DFT results

[r2SCAN-D4//ωB97X-D3(BJ)] gas-phase dissociative electron attachment e⁻ + GaMe(OiPr) → GaMe + OiPr⁻ (remark: not checked against measurements): thermochemical threshold at 0 K = 0.77 eV
[transition-state theory on rev-vdW-DF2//r2SCAN+rVV10] bare (0001) face of ruthenium, reaction Ru(EtCp)2 → C14H17Ru* + H* (by C-H scission; Ru(EtCp)2 = bis(ethylcyclopentadienyl)ruthenium), surface cell area 1.01 nm², p = 10 Pa (remark: this method missed its lab check on sticking probabilities; a higher saddle may lie on the way; crowded by its periodic images): log10(k_−1/s⁻¹) for the reverse step at 250 °C = 8.1, log10 of the reactive sticking coefficient at 250 °C = 0.0
[PBE0-D3(BJ)//ωB97X-D3(BJ)] the gas-phase dissociative electron attachment e⁻ + InH(OtBu) → In(OtBu) + H⁻ (remark: not checked against measurements): thermochemical threshold at 0 K = 0.31 eV
[r2SCAN meta-GGA] Rh [Fm-3m], Ca_Rh at the (111) CTB (remark: not checked against measurements): ΔE_seg (site adjacent to the fault plane, nearest position, negative = segregation favored) = -0.087 eV, E_seg at the most stable site near the fault, negative for binding = -0.123 eV
[DD-PBE0] +2 charged peroxide defect (self-trapped holes) in amorphous InGaZnO4 with a low density of 4.75 g cm⁻³ (remark: a learned potential made the glass; not checked against measurements, and a related check on crystals missed): SD of ε(+2/0) over sites at the valence band top = 0.13 eV, standard deviation over sites at the valence band maximum of the transition level ε(+2/0) relative to the VBM = 0.20 eV
[r2SCAN meta-GGA] wurtzite ZnO [P63mc], N on O's site, charge -1: N displacement from the ideal lattice site = 0.01 Å
[r2SCAN+rVV10] Si(100)-(2×1), with one F on each dimer atom, etch step (*Si)2(*SiF)Si• + CH2F2(g) → (*Si)2(*SiF)SiF + CH2F(g) (the dangling bond taking F from CH2F2), 1.18 nm² cell: newly formed Si–F bond distance in the product state = 1.60 Å
[HSE06 on r2SCAN geometries] amorphous 1:3:6 indium-gallium-zinc oxide, O atom (neighbours Ga at 1.88 Å (which has 4 O), Zn at 2.00 Å (3 O), Zn at 2.05 Å (4 O), Zn at 2.38 Å (5 O); 2.46 Å from the defect) at an O vacancy (charge +1; the missing O was bonded to 1 Ga and 3 Zn; nearest metals Zn at 1.7 Å, Zn at 1.9 Å, Zn at 2.2 Å, Zn at 2.9 Å and Ga at 2.9 Å) (remark: a learned potential made the glass; this form is never the stable one in HSE06): spin-up minus spin-down s-electron count in the atomic PAW sphere = 0.004 electrons, p-projected spin density integrated over the atomic PAW sphere = 0.027 electrons
[optB86b-vdW on r2SCAN geometries] TiB2 [P6/mmm], Ru impurity, chemical-potential range limited by precipitation of the pure elements or by vacancies forming spontaneously, without other compounds as competing phases (remark: not checked against measurements; may not be converged with the cell's size; this route is in doubt): equilibrium interstitial diffusion activation energy Q in the Ti-rich limit, measured from its lowest-energy site = 7.03 eV, equilibrium interstitial diffusion activation energy Q in the B-rich limit, measured from its lowest-energy site = 10.32 eV
[RPBE//r2SCAN+rVV10] SiO2(101) surface (α-cristobalite) bearing 4.9 OH/nm² as single silanols, reaction O-TaCl4* + BH3 → O-TaHCl3* + BH2Cl (ligand swap with a co-reactant; following O-H* + TaCl5 → O-TaCl4* + HCl; the grafted Ta is bonded to one O and one OH of the surface), 1.63 nm² supercell (remark: not checked against measurements): adsorption energy of the reactant before it reacts (negative values mean binding) = -0.45 eV, net reaction energy including product desorption, from separated reactants to separated products = -0.13 eV, best-site reaction energy including product desorption, from separated reactants to separated products (best of the sites found) = -0.04 eV, pre-desorption reaction energy, from separated reactants to adsorbed products = -0.02 eV, desorption energy of the gaseous product = -0.11 eV
[transition-state theory on ωB97M-V//r2SCAN+rVV10] amorphous HfO2 with 6.7 OH per nm², reaction O-H* + Ru(EtCp)2 → O-Ru(EtCp)* + EtCpH (Ru(EtCp)2 = bis(ethylcyclopentadienyl)ruthenium), 1.19 nm² cell, gas at 10 Pa (remark: r2SCAN+rVV10 missed its lab check on sticking probabilities; one patch of a glass that a learned potential made): log10(k_−1/s⁻¹) for the reverse step at 250 °C = 6.3, log10 of the reactive sticking coefficient at 250 °C = -15.1
[HISS] β-Si3N4, point defect Ag(Si), total spin moment of 3 μB in the 0 charge state and 2 μB in the -1 charge state (remark: this method missed its lab check): (0/-1) defect level above the top of the valence band = 1.25 eV, (0/-1) defect level below the bottom of the conduction band = 5.37 eV
[r2SCAN ΔSCF on HSE06 geometries] SiO2/Si(001) (model 2), O atom (bonded to 2 Si at 1.62 to 1.64 Å with an angle of 144°; 3.5 Å from the defect's centre; 2.8 Å into the Si from the interface) at a regular Si-Si bond with added H (charge 0; spin moment 1 μB; 1.8 Å into the Si from the interface) in a stack (remark: atoms' shifts narrowly missed their lab check; one small model of the interface; the mean of any spin-split line; atoms move off their sites; the passivant doesn't stay bonded at the defect; the named bond stays whole, and another breaks): ΔBE (O 1s, same atom, with defect minus without) = -0.13 eV
[HSE06 hybrid DFT] cerium-doped tetragonal-phase Hf0.5Zr0.5O2 (P42/nmc), doping level 3.12% of cation sites, 0 GPa, Zr16Hf15CeO64 quasirandom supercell, single configuration (remark: not checked against measurements): calculated bandgap energy (counting any defect levels) = 4.44 eV
[CCSD(T)//ωB97X-D3(BJ)] the gas-phase dissociative ionization e⁻ + CF2ClI → CFClI⁺ + F + 2 e⁻: thermochemical threshold at 0 K = 12.67 eV
[optB86b-vdW] 5-layer stack of BN in Ab Bc Ca Bc Ab stacking, sites labeled bottom to top, uppercase for anions and lowercase for cations (remark: not checked against measurements): separation of the closest atomic planes of layers 1 and 2 (numbered bottom to top) = 3.258 Å, separation of the closest atomic planes of layers 2 and 3 (numbered bottom to top) = 3.250 Å, separation of the closest atomic planes of layers 3 and 4 (numbered bottom to top) = 3.250 Å, separation of the closest atomic planes of layers 4 and 5 (numbered bottom to top) = 3.258 Å